compound & space group & system & method & remark & formation enthalpy [eV per atom] & lab value \\
\hline
AlAsB$_3$N$_3$ & No. 156 & - & PBE+D3(BJ) & - & -0.76 & - \\
Mo$_2$NbSi$_8$Zr & No. 38 & - & r2SCAN+SOC & doubtful: it includes the strain energy of another functional's geometry & -0.29 & - \\
Ge$_3$S$_4$Se$_2$ & No. 164 & - & rVV10 & - & -0.21 & - \\
BGaSb$_2$ & No. 160 & - & DFT (r2SCAN) & - & 0.22 & - \\
CdCrSTe & No. 156 & - & LAK & doubtful: it includes the strain energy of another functional's geometry & -0.37 & - \\
AlGaPb$_6$Zr$_{10}$ & No. 162 & - & DFT (PBEsol) & - & -0.46 & - \\
Hg$_4$MgSeTe$_4$ & No. 82 & - & rev-vdW-DF2 & doubtful: it includes the strain energy of another functional's geometry & -0.24 & - \\
MoTa & No. 166 & - & DFT (PBE) & - & 0.24 & - \\
Al$_2$Co$_3$Ti & No. 164 & - & DFT (PBEsol) & - & -0.63 & - \\
Ge$_3$SiZr$_4$ & No. 25 & - & DFT (PBEsol) & - & -0.59 & - \\
InGaAs2 & R-3m & - & DFT (r2SCAN) & doubtful: it includes the strain energy of another functional's geometry & -0.08 & - \\
SSeZn$_2$ & No. 186 & - & optB88-vdW & - & -0.83 & - \\
O$_2$Ti & No. 154 & - & DFT (PBEsol) & doubtful: it includes the strain energy of another functional's geometry & -2.97 & O2Ti (phase not stated): formation enthalpy -939.7 kJ/mol, or -3.246 eV/atom (298.15 K) \\
AsScTaZn & No. 59 & - & DFT (r2SCAN) & - & -0.41 & - \\
K$_4$P$_2$Pb & No. 166 & - & SevenNet-l3i5 (machine-learned potential) & - & -0.23 & - \\
FeGeSn & No. 46 & ferromagnetically ordered & DFT (PBEsol) & - & -0.04 & - \\
Sr2MgB2S6 & C2/m & - & DFT (r2SCAN) & doubtful: it includes the strain energy of another functional's geometry & -1.41 & - \\
Fe$_7$Sn$_4$ & No. 187 & - & DFT-LDA & doubtful: it includes the strain energy of another functional's geometry & 0.16 & - \\
Br$_2$CuF$_2$Sc & No. 99 & - & PBE+D3(BJ) & - & -2.12 & - \\
GeRu$_4$Si$_3$ & No. 146 & - & PET-OMat-S (machine-learned potential) & - & -0.51 & - \\
La$_2$MgO$_6$Si & No. 123 & - & DFT (r2SCAN) & - & -3.38 & - \\
Pb$_8$SSe$_4$Te$_3$ & No. 6 & - & r2SCAN+rVV10 & - & -0.59 & - \\
CO$_8$SiSn$_2$ & No. 156 & - & DFT (PBEsol) & - & -1.45 & - \\
CdHg$_5$S$_3$Te$_3$ & No. 156 & - & DFT-LDA & - & -0.18 & - \\